Calculated properties

## 2H-LiNbS₂ [P6₃/mmc]
r2SCAN+rVV10 results
shear modulus: 65 GPa
E: 156 GPa

## Tl2Ca2O5 [Cmc21]
DFT (r2SCAN) results
volumetric mass density: 7.43 g cm⁻³
energy relative to competing phases: -3 meV atom⁻¹
atomisation energy per atom: 4.37 eV/atom

## AlF₆In [P312]
DFT (r2SCAN) results
net magnetization: 0.00 μB per atom

## NbSTi(001) surface [P4/nmm]
r2SCAN+rVV10 results
surface energy σ: 0.31 J m-2